{"formula": "IGZO", "sg": "R3m, No. 160", "case": "Ge_In, single-mode RTA at T = 300 K, ordered approximant, net defect charge +1 e, 1×10²⁶ defects/m³, e-ph scattering omitted", "xc": "PBEsol (partly with r²SCAN force constants) + T-matrix and Boltzmann transport", "remark": "the same calculation in r2SCAN missed its lab check on dopants that give free carriers; the defect's scattering is probably a little low; the real, disordered material conducts heat much less well", "MFP below which phonons contribute 50% of the lattice thermal conductivity [nm]": 190}
{"formula": "monoclinic zirconium oxide", "case": "zirconium monovacancy (V_Zr), q = -4, defect density 1×10²⁰ cm⁻³, RTA at 300 K, without phonon-carrier scattering", "xc": "HSE06 (partly with r²SCAN force constants) + T-matrix and Boltzmann transport", "remark": "the same calculation in r2SCAN missed its lab check on dopants that give free carriers; the defect's scattering is probably a little low; the change in the bonds probably reaches beyond the atoms calculated; the host's anharmonic force constants fit less well than usual; a lower structure may have been missed; this charge state may not be the stable one", "MFP below which phonons contribute 50% of the lattice thermal conductivity [nm]": 14}